{"compound": "gas-phase reaction AlMe2(OEt) → AlMe2 + OEt", "method": "a collision-limit estimate on r²SCAN-D4//PBE0-D3(BJ)", "remark": "not checked against measurements", "upper-bound log10 k(p→∞) at 200 °C, with k in s⁻¹": -31.5, "upper-bound log10 k(p→∞) at 300 °C, with k in s⁻¹": -22.6, "upper-bound log10 k(p→∞) at 400 °C, with k in s⁻¹": -16.4}
{"compound": "acetylacetone (enol) adsorbed on Si0.5Ge0.5(100), with OH on each dimer's Si and H on its Ge, on alternate sides of the row", "system": "not dissociated, surface concentration 0.82E14 cm-2", "method": "r²SCAN+rVV10", "remark": "one random arrangement of the alloy; at best metastable, as a reacted form is lower in r2SCAN+rVV10", "Bader net charge on the adsorbed molecule or its fragments [e]": 0.04, "shift in the local vacuum level above the surface upon adsorption [eV]": -0.56}
{"compound": "(0001)-oriented β-Si3N4 with 6.0 NH2 and 6.0 NH surface species per nm²", "system": "band of the N-H stretch of weakly hydrogen-bonded NH bonded to Hf and Si (one mode per cell) at the reacting site after the step N-H* + Hf(NMe2)4 → N-Hf(NMe2)3* + HNMe2, 1.5 nm² surface cell", "method": "r²SCAN+rVV10", "remark": "the product may have lower forms", "⟨d⟩ of the stretching bonds [angstrom]": 1.013, "k_∥ (Cartesian, interatomic, along the bond) [eV/Å²]": 41.3, "length of the H···N hydrogen bond [angstrom]": 2.41}
{"compound": "V_N near the interfaces of Si3N4 on polar-terminated GaN", "system": "interface 2, GaN (000-1) (N face)/amorphous Si3N4, d = 4.0 Å into the Si3N4, site bonded to 3 Si atoms", "method": "HISS", "remark": "one site in one model; not converged with the cell's size; the same calculation in HSE06 missed its lab check", "effective correlation energy U for defect charge q = +2 [eV]": -1.14}
{"compound": "low quartz (silica)", "system": "Ge_Si-O_i, charge +1, spin 1/2, about C1 symmetry, nucleus: Si with 4 O at 1.57 to 1.76 Å, 2.47 Å from the atom with the most spin", "method": "DD-PBE0 on HSE06 geometries", "remark": "the isotropic part lacks core polarization", "Si-29 contact hyperfine constant [MHz]": 9.87, "b(²⁹Si) (A∥ = a + 2b) [MHz]": -1.07}
{"compound": "tungsten disilicide (WSi2)", "space_group": "No. 139", "system": "stacking fault with (110) as the fault plane, 1/4[1-11] translation across the fault plane", "method": "r2SCAN", "remark": "rough", "dilatation normal to the fault plane [angstrom]": -0.06}
{"compound": "gaseous GeOI", "system": "name: iodooxogermanium", "method": "ωB97M-V//ωB97X-D3(BJ)", "remark": "spin-contaminated", "O 2p contribution to the hole orbital after ionisation without geometry relaxation [%]": 53, "I 5p contribution to the hole orbital after ionisation without geometry relaxation [%]": 20, "Ge 4s contribution to the hole orbital after ionisation without geometry relaxation [%]": 16, "Ge 4p contribution to the hole orbital after ionisation without geometry relaxation [%]": 8, "r.m.s. radius of the orbital that loses an electron on vertical ionisation [angstrom]": 2.0}
{"compound": "Cl substituting for one Sc atom at a depth of 2.6 Å in Al/Sc-terminated Al3Sc(111)", "system": "Cl moves off-site on relaxation", "method": "r²SCAN+rVV10 on rescaled rev-vdW-DF2 geometries", "remark": "the same calculation in rev-vdW-DF2 missed its lab check on pure metals", "substitution energy ΔE_sub (Cl source: HCl gas minus 0.5 H2, Sc sink: solid Sc) [eV]": 3.43, "segregation energy E_seg with respect to the same type of site at a depth of 4.9 Å (negative if this site is favoured) [eV]": -1.23}
{"compound": "dimer-reconstructed Si(100)-(2×1) surface with each dimer atom capped by one H", "system": "etch step (*Si)2(*SiH)Si(OH) + H2O(g) + NH3(g) → (*Si)2Si(OH)2 + *SiH2 + NH3(g) (H2O breaking the Si-Si dimer bond, with NH3 as the proton's relay), 1.18 nm² supercell", "method": "r²SCAN+rVV10", "remark": "the saddle covers only part of the step", "lower-bound estimate of the imaginary harmonic frequency at the transition state [cm-1]": 43}
{"compound": "decomposition of surface-bound COOH to surface-bound COH and oxygen adatom on Ir(211)", "method": "optB88-vdW//rev-vdW-DF2", "remark": "the same calculation in rev-vdW-DF2 missed its lab check", "activation energy from the adsorbed reactant [eV]": 1.55}
{"compound": "gas-phase dissociative electron attachment e⁻ + SiCl2(SMe) → SiCl(SMe) + Cl⁻", "method": "ωB97M-V//ωB97X-D3(BJ)", "remark": "not checked against measurements", "thermochemical threshold at 0 K [eV]": -0.86}
{"compound": "a-In-Ga-O (cation ratio In:Ga = 3:1)", "system": "H atom (neighbours Ga at 1.60 Å (which has 3 O), In at 2.05 Å (5 O); nearest O at 2.74 and 2.77 Å) at an O vacancy holding two H (charge +2; as one H on metal and a hydroxyl; the missing O was bonded to 2 In and 2 Ga; nearest metals Ga at 2.0 Å, In at 2.2 Å, Ga at 2.2 Å, In at 2.7 Å and Ga at 3.4 Å)", "method": "r2SCAN", "remark": "such values missed their lab check, which had only other elements; a learned potential made the glass", "NQCC C_Q for ²H [MHz]": 0.083, "asymmetry parameter η of the electric field gradient tensor": 0.17}
{"compound": "the gas-phase ion-pair formation e⁻ + SeBr(NH2) → Se(NH2)⁺ + Br⁻ + e⁻", "method": "PBE0-D3(BJ)//ωB97X-D3(BJ)", "remark": "not checked against measurements", "thermochemical threshold at 0 K [eV]": 7.49}
{"compound": "reduced-density amorphous InGaZnO4 (ρ = 5.24 g cm⁻³)", "system": "O atom (bonded to 2 In and 2 Zn at 2.03 to 2.16 Å), quenched structure 2, no defects", "method": "HSE06 on r²SCAN geometries", "remark": "such values missed their lab check; a learned potential made the glass; the sign means little, as η is near 1", "C_Q(¹⁷O) [MHz]": 2.28}
{"compound": "amorphous In-Ga-Zn oxide (In:Ga:Zn = 5:1:3)", "system": "Zn atom (bonded to 5 O; 3.83 Å from the defect) at an O vacancy holding one H (charge +1; as H on metal; the missing O was bonded to 3 In and 1 Ga; nearest metals Ga at 1.8 Å, In at 2.2 Å, In at 2.3 Å, In at 2.3 Å and In at 3.4 Å)", "method": "r2SCAN", "remark": "not checked against measurements; a learned potential made the glass; without the cell's charged background, about 0.2 eV higher per unit of positive charge; with the core hole its sign may differ", "Zn 1s binding energy shift without final-state effects, relative to the Zn average in the defect-free film [eV]": -0.06, "defect-induced initial-state shift in the Zn 1s binding energy of the same atom [eV]": 0.06}
{"compound": "second transition state in the aqueous cleavage of the Si-O bond of Si(OH)2F-OSiH3 (a cluster model of SiO2) by water (helped by acetic acid)", "system": "3 further explicit waters, etchant at 1 mol/L, associative path; at this point: 2 H transfers", "method": "B3LYP-D4/C-PCM", "length of the Si–O bond to the leaving group [angstrom]": 1.658, "imaginary frequency magnitude [cm-1]": 688}
{"compound": "AgMo6Te6", "space_group": "C2/m", "system": "r2SCAN structure, axes b < c < a", "method": "r²SCAN + Boltzmann transport with a constant mean free path", "remark": "this method missed its lab check; without dispersion, so weakly bound layers or chains may lie too far apart; the mean Hall coefficient's sign depends on the scattering that is assumed; so anisotropic that a polycrystal's value can lie far from the mean", "ordinary ⟨R_H⟩ (295 K, B → 0, orientation average) [×10⁻¹⁰ m³/C]": 7.89}
{"compound": "a-In-Ga-O (cation ratio In:Ga = 1:1)", "system": "O atom (bonded to 1 In and 2 Ga; 3.95 Å from the defect) at an O vacancy holding two H (charge +2; as one H on metal and a hydroxyl; the missing O was bonded to 1 In and 2 Ga; nearest metals Ga at 1.8 Å, Ga at 1.9 Å, In at 2.4 Å, Ga at 3.4 Å and In at 3.8 Å)", "method": "r2SCAN", "remark": "not checked against measurements; a learned potential made the glass; without the cell's charged background, about 0.2 eV higher per unit of positive charge; with the core hole its sign may differ", "O 1s binding energy shift without final-state effects, relative to the O average in the defect-free film [eV]": 0.78, "defect-induced initial-state shift in the O 1s binding energy of the same atom [eV]": 0.45}
{"compound": "chlorine-passivated Ge(100)-2×1 surface with a single Cl on every dimer atom", "system": "surface Ge atom (bonded to Cl and 3 Ge; 2.0 Å below the surface's top heavy atom; one of 8 alike)", "method": "HSE06 ΔSCF on r²SCAN+rVV10 geometries", "remark": "a 3p hole stands in for the 3d one", "Ge 3d5/2 BE (vs. E_vac, one-point calibration to experiment) [eV]": 35.89, "E_B(Ge 3d5/2) − E_B(substrate Ge 3d5/2) [eV]": 0.53}
{"compound": "(-111)-oriented monoclinic ZrO2 after surface hydroxylation (4.5 × 10¹⁴ OH/cm² in bridging sites)", "system": "Cl atom (in ClF; bonded to F, and to 2 O of the surface) of reacted ClF3 (split into ClF (on O) and 2 × F (on Zr)), adsorbed at an areal density of 0.75/nm²", "method": "r²SCAN ΔSCF on r²SCAN+rVV10 geometries", "remark": "its lab check passed, but had no case like this; other products may be lower; less sure, as electrons probably drifted into a level that the hole pulls down", "binding energy E_b of the chlorine 2p3/2 level with respect to the vacuum level of the surface without adsorbates (calibrated to one measured line) [eV]": 207.89}
{"compound": "clean (110) surface of W", "system": "reaction EtSH → SEt* + H* (dissociative adsorption), 1.13 nm² supercell", "method": "transition-state theory on rev-vdW-DF2//r²SCAN+rVV10", "remark": "r2SCAN+rVV10 missed its lab check on barriers", "log10 k_ads→TS (k in s⁻¹) at 100 °C": 10.3, "log10 k_ads→TS (k in s⁻¹) at 200 °C": 10.8, "log10 k_ads→TS (k in s⁻¹) at 300 °C": 11.1, "log10 k_ads→TS (k in s⁻¹) at 400 °C": 11.3}
{"compound": "CHCCHCHCCH adsorbed on the Ru (10-11) facet", "method": "detailed balance with unit sticking on optB88-vdW//rev-vdW-DF2", "remark": "the same calculation in rev-vdW-DF2 missed its lab check on binding energies", "common logarithm of the desorption rate coefficient k_des in s⁻¹ at 200 °C": -47.5, "common logarithm of the desorption rate coefficient k_des in s⁻¹ at 300 °C": -35.6, "common logarithm of the desorption rate coefficient k_des in s⁻¹ at 400 °C": -27.4}
{"compound": "amorphous indium gallium zinc oxide with an atomic ratio of In:Ga:Zn = 2:1:2", "system": "O atom (bonded to 2 In and 1 Zn; 3.00 Å from the defect) at an O vacancy holding two H (charge 0; as two H on metals; the missing O was bonded to 2 In and 2 Zn; nearest metals In at 2.2 Å, In at 2.2 Å, Zn at 2.6 Å, Zn at 3.1 Å and In at 3.7 Å)", "method": "LAK on r²SCAN geometries", "remark": "such values missed their lab check; a learned potential made the glass; the sign means little, as η is near 1", "C_Q(¹⁷O) [MHz]": 2.87}
{"compound": "O substitutional at the Se site of freestanding single-layer 1T-PtSe2", "method": "r²SCAN+rVV10", "remark": "not checked against measurements", "formation energy for charge state q = 0, with μ_Se from solid Se and the other species referenced to O2 gas [eV]": 0.34}
{"compound": "reaction 7/3 AlH3(N(CH3)3)(g) + 1/3 [CuI]3(g) → CuAl2(s) + 1/3 AlI3(g) + 7/3 N(CH3)3(g) + 7/2 H2(g)", "method": "optB88-vdW//rev-vdW-DF2", "remark": "this method missed its lab check, putting depositions too far uphill", "reaction energy without zero-point or thermal corrections [eV]": -0.80, "reaction Gibbs energy at 200 °C with all gaseous species at partial pressures of 1 bar [eV]": -2.86, "reaction Gibbs energy at 300 °C with all gaseous species at partial pressures of 1 bar [eV]": -3.26, "reaction Gibbs energy at 400 °C with all gaseous species at partial pressures of 1 bar [eV]": -3.66}
{"compound": "Pt(111) bearing 0.9 terrace Br per nm²", "system": "etch step *PtBr + *Br → PtBr2(g) (the Pt is an adatom, and takes Br from the terrace), 1.07 nm² supercell", "method": "rev-vdW-DF2//r²SCAN+rVV10", "remark": "not checked against measurements; its electronic state is in doubt; the open-shell product is less sure", "ΔE_rxn (to separated products) [eV]": 3.34, "desorption energy of the product molecule [eV]": 3.55}
{"compound": "zinc-blende aluminum arsenide", "space_group": "No. 216", "system": "arsenic vacancies, charge +1, defect conc. 1E20 cm-3, w/o free-carrier scattering", "method": "PBEsol (partly with r²SCAN force constants) + T-matrix and Boltzmann transport", "remark": "the same calculation in r2SCAN missed its lab check on dopants that give free carriers; the defect's scattering is probably a little low; a lower structure may have been missed; this charge state may not be the stable one; rough, as an atom is too loosely held to be harmonic", "relative decrease in lattice thermal conductivity κ_L at 300 K [%]": 77, "1/κ_defective − 1/κ_pristine at 300 K [m K/kW]": 48}
{"compound": "reaction Mo(OH)* → Mo* + OH* on Mo/N-terminated β-Mo2N(001)", "method": "optB88-vdW//rev-vdW-DF2", "remark": "this method puts whole depositions too far uphill", "reaction energy for separately adsorbed reactants and products [eV]": 0.69}
{"compound": "(10-14) surface of CoCl2", "system": "reaction Co* + Cl* + HCOOH(g) → Co(HCOO)* + HCl(g) at a top Co atom (originally bonded to 5 Cl), 1.49 nm² supercell", "method": "rev-vdW-DF2//r²SCAN+rVV10", "remark": "not checked against measurements", "reaction energy of the ligand's uptake [eV]": 0.22}
{"compound": "bare Mo(110)", "system": "Mo(CO)6 adsorbed on a full inhibitor layer of ethanol (bound by EtOH → C2H5O* + ½ H2; 5.9 per nm²), 1.54 nm² cell", "method": "r²SCAN+rVV10", "remark": "not checked against measurements", "molecular ΔE_ads (negative for binding) [eV]": -0.39}
{"compound": "adsorbed indium cluster of 4 atoms on clean ZrN(100)", "system": "minimum-energy configuration found, non-reacted with the surface", "method": "r²SCAN+rVV10", "remark": "this method missed its lab check", "island binding energy per atom with respect to well-separated adatoms (> 0 if bound) [eV]": 0.33, "reaction energy for cluster(N) → cluster(N−1) + isolated adatom, all adsorbed [eV]": 0.58, "E_b = (E_slab + n E_atom − E_cluster/slab)/n [eV]": 2.93, "E_2 + E_2 − E_N (adsorbed clusters, N the total number of atoms) [eV]": 0.29}
{"compound": "amorphous indium gallium zinc oxide with an atomic ratio of In:Ga:Zn = 3:2:1", "system": "In atom (bonded to 5 O; 2.56 Å from the defect) at an O vacancy holding one H (charge +1; as H on metal; the missing O was bonded to 2 In and 2 Ga; nearest metals In at 2.0 Å, Ga at 2.3 Å, In at 2.3 Å, Ga at 2.4 Å and In at 2.9 Å)", "method": "r2SCAN", "remark": "such values missed their lab check, which had only other elements; a learned potential made the glass", "nuclear quadrupole interaction constant C_Q(¹¹⁵In) [MHz]": 70, "asymmetry parameter η of the electric field gradient tensor": 0.45}